First-principles data

- CsSmGeSe4 (P212121, no. 19), on the r2SCAN+rVV10 structure: DD-RSH-CAM (remark: 4f levels left out) computed E_gap 3.2 eV; vs measured: band gap = 2.2 eV (orthorhombic)